Calculated properties

InGa2Sb3 (space group No. 9), Si-for-Ga substitution, site 4a at 0.0 0.42 -0.0, in the growth that favours it most by r2SCAN+rVV10 with HSE06 band edges => energy of formation for net charge +1 with the electron chemical potential at the VBM 0.36 eV, energy of formation for net charge 0 with the electron chemical potential at the VBM 1.00 eV